Simulation summary

When a fluorinated bixbyite In2O3(111) slab with 3.4 F_bridge per nm² plus 0.6 adsorbed HF per nm² (periodic surface cell, 1.78 nm² in area) is calculated with r²SCAN+rVV10 (remark: from a provisional projection), the mean ICOHP for F-In pairs where the added F binds to 3 In is -2.07 eV and the mean ICOBI per F–In bond, added F with 3 In neighbours is 0.23.